GeO6TeY [#149] by PBEsol => volume 12.5 Å³/atom
CoGa5Hf [#123] by HSE06 => volume 15.8 Å³/atom